DFT results

a-InGaZnO₄ model prepared by cooling at 3 K/ps, In atom (neighbours O at 2.10, 2.11, 2.16, 2.19 and 2.25 Å; nearest metal Zn at 3.18 Å; 3.46 Å from the defect) at an O vacancy (charge +1; the missing O was bonded to 3 Ga; nearest metals Ga at 1.9 Å, Ga at 1.9 Å, Ga at 2.2 Å, Ga at 2.9 Å and Zn at 3.4 Å) by LAK on r²SCAN geometries (remark: not checked against measurements; a learned potential made the glass; the isotropic part lacks core polarization; this form is never the stable one in HSE06) -> ¹¹⁵In hyperfine tensor average (A_xx + A_yy + A_zz)/3 -28.3 MHz, smallest-magnitude principal value of the ¹¹⁵In hyperfine tensor -27.4 MHz, ¹¹⁵In HFCC (intermediate-magnitude principal component) -28.1 MHz, principal ¹¹⁵In hyperfine coupling constant of greatest magnitude -29.3 MHz